Computed values

r²SCAN predicts that La4Sc2O9 in Cm (remark: doubtful: the cell and its end members may not have kept one structure) has an energy relative to the composition-weighted average of Sc2O3 and La2O3 in their C2/m forms of 66.63 meV per atom.